CsSn₉Se₁₂S₆ (space group P3̄m1) / r2SCAN+rVV10 / density 3.94 g/cm³ / energy above competing phases 45 meV/atom / cohesive energy 3.46 eV/atom / states at Fermi level 0.23 per eV per atom
Ti₂P₃ (space group P6₃/mmc) / r2SCAN / density 3.68 g/cm³ / energy above competing phases 139 meV/atom / cohesive energy 4.82 eV/atom / states at Fermi level 0.60 per eV per atom
AcGe2 (space group P4332) / r2SCAN / density 7.68 g/cm³ / energy above competing phases 237 meV/atom / cohesive energy 4.23 eV/atom / states at Fermi level 0.75 per eV per atom
KSc₅O₂ (space group P6̄m2) / r2SCAN / density 3.16 g/cm³ / energy above competing phases 161 meV/atom / cohesive energy 4.78 eV/atom / states at Fermi level 0.30 per eV per atom
W₂SeS₃ (space group Pbcm) / r2SCAN+rVV10 / density 7.99 g/cm³ / energy above competing phases 0 meV/atom / cohesive energy 5.61 eV/atom
ThZrBi (space group I4/mmm) / r2SCAN+rVV10 / density 10.52 g/cm³ / energy above competing phases 10 meV/atom / cohesive energy 5.48 eV/atom / states at Fermi level 0.73 per eV per atom
AgVMoTeO₈ (space group P2/c) / r2SCAN / density 5.20 g/cm³ / energy above competing phases 22 meV/atom / cohesive energy 4.89 eV/atom
Fe₁₀BeSi₆ (space group P3̄1m) / r2SCAN / density 6.56 g/cm³ / energy above competing phases 28 meV/atom / cohesive energy 4.83 eV/atom / states at Fermi level 0.52 per eV per atom
RbGaPo₂ (space group I4/mcm) / r2SCAN / density 6.37 g/cm³ / energy above competing phases -37 meV/atom / cohesive energy 2.65 eV/atom
NH₄Cu₂Mg₂Cl₇ (space group Pc) / r2SCAN / density 2.46 g/cm³ / cohesive energy 3.32 eV/atom
Na₃LiGa₃Ge₃O₁₂(OH) (space group R3c) / r2SCAN / density 3.26 g/cm³ / energy above competing phases 26 meV/atom / cohesive energy 4.61 eV/atom
PtTh₂N₂ (space group P3̄m1) / r2SCAN+D4 / density 11.70 g/cm³